compound & symmetry & method & remark & ΔH_f [eV/atom] & expt. \\
\hline
trigonal S3SeSnZr & P3m1, trigonal & PET-MAD-S 1.6 (machine-learned potential) & doubtful: it includes the strain energy of another functional's geometry & -1.09 & - \\
wurtzite zinc oxide & P63mc, hexagonal & PBE & doubtful: it includes the strain energy of another functional's geometry & -1.41 & formation enthalpy -83.7 kcal/mol (zincite, 298 K) \\
monoclinic ordered InSe0.25S0.75 & Pm, monoclinic & r2SCAN & doubtful: it includes the strain energy of another functional's geometry & -0.69 & - \\
orthorhombic MnSi2Ti & Pmn21, orthorhombic & PET-OMat-S (machine-learned potential) & - & -0.52 & - \\
rhombohedral Li8NbO6 & R-3, rhombohedral & LDA & doubtful: it includes the strain energy of another functional's geometry & -2.24 & - \\
Sn3Zn3As4 & P-42m & r2SCAN & - & 0.17 & - \\
rhombohedral NaSbSeTe & R3m, rhombohedral & PBE & - & -0.55 & - \\
CoMn & Pmmn & PET-OMat-S (machine-learned potential) & - & 0.05 & - \\